crystal & space group & system & functional & remark & enthalpy of formation [eV atom⁻¹] \\
\hline
tetragonal ZrNbGe & No. 129 & - & mBEEF & - & -0.75 \\
trigonal Au$_4$In$_3$Sn$_3$ & No. 156 & - & GGA-PBEsol & - & -0.22 \\
rhombohedral Y$_2$CoPd$_3$ & No. 166 & - & r²SCAN & - & -0.62 \\
tetragonal ZrAuIn & No. 111 & - & PET-OMAD-S (machine-learned potential) & - & -0.28 \\
Hf3Ru3GeSi2 & P-62m & - & optB88-vdW & doubtful: it includes the strain energy of another functional's geometry & -0.77 \\
HfZr3Sb2P2 & P3m1 & - & r²SCAN & - & -1.25 \\
tetragonal NaGaSi & No. 129 & - & r²SCAN & - & -0.07 \\
tetragonal Ag$_2$ZnSnS$_4$ & No. 111 & ordered, space group P$\bar{4}$2m, 33% unlike pairs & r²SCAN & - & -0.29 \\
orthorhombic GeH$_3$Cl & No. 36 & - & DFT-LDA & doubtful: it includes the strain energy of another functional's geometry & -0.25 \\
orthorhombic In$_3$PAs$_2$ & No. 44 & - & r²SCAN & - & -0.38 \\
monoclinic Zr$_2$Ag$_2$ZnF$_{14}$ & No. 12 & - & GGA-PBEsol & - & -2.70 \\
tetragonal LiZn$_2$SbSe$_4$ & No. 121 & - & GGA-PBEsol & - & -0.52 \\
monoclinic Pb$_5$Se$_5$O & No. 12 & - & HSE & doubtful: it includes the strain energy of another functional's geometry & -0.40 \\
orthorhombic Ag$_2$GeO$_3$ & No. 44 & - & MACE-MPA-0 (machine-learned potential) & - & -0.92 \\
orthorhombic Ag$_2$CdSnSe$_2$Te$_2$ & No. 39 & - & OFR2 & doubtful: it includes the strain energy of another functional's geometry & -0.21 \\
monoclinic TaPdTe$_4$ & No. 8 & - & BEEF-vdW & doubtful: it includes the strain energy of another functional's geometry & -0.24 \\
tetragonal Ba$_3$YZn$_4$ & No. 123 & - & mBEEF & doubtful: it includes the strain energy of another functional's geometry & -0.19 \\
CoPd2Ni6 & C2/m & - & PET-OMat-S (machine-learned potential) & - & 0.03 \\
Ti4WC2N3 & R3m & - & GGA-PBEsol & - & -1.19 \\
cubic Pb$_6$SiSe$_8$ & No. 216 & - & HSE & - & -0.44 \\
orthorhombic In$_2$BiSe & No. 74 & - & r²SCAN & - & -0.25 \\
rhombohedral WMo$_2$Ni & No. 166 & - & HSE & doubtful: it includes the strain energy of another functional's geometry & 0.48 \\
trigonal In$_2$Ga$_7$ & No. 162 & - & PBEsol+D3(BJ) & doubtful: it includes the strain energy of another functional's geometry & 0.02 \\
orthorhombic Ca$_3$Zn$_3$Hg & No. 44 & - & SOGGA11 & doubtful: it includes the strain energy of another functional's geometry & -0.32 \\
rhombohedral Co$_4$Ag$_3$In$_3$Sn$_2$ & No. 160 & - & PET-OMat-S (machine-learned potential) & not the ground state & 0.24 \\
tetragonal Pb$_4$CdS$_5$ & No. 139 & - & GGA-PBEsol & - & -0.53 \\
tetragonal FeRh$_2$Ga$_3$ & No. 123 & - & r²SCAN & - & -0.44 \\
Ti3Co8Al & P3m1 & - & r²SCAN & doubtful & -0.27 \\
monoclinic CdSnGeO$_5$ & No. 15 & - & vdW-DF-cx & doubtful: it includes the strain energy of another functional's geometry & -1.65 \\
orthorhombic C$_3$H$_5$F$_5$NNb & No. 33 & - & r²SCAN+rVV10 & - & -1.40 \\
BiLi$_2$RbCs$_3$As & P3m1, trigonal & - & r²SCAN+D3(BJ) & doubtful: it includes the strain energy of another functional's geometry & -0.48 \\
orthorhombic Mg$_2$AsSb$_3$ & No. 36 & - & GGA-PBEsol & - & 0.02 \\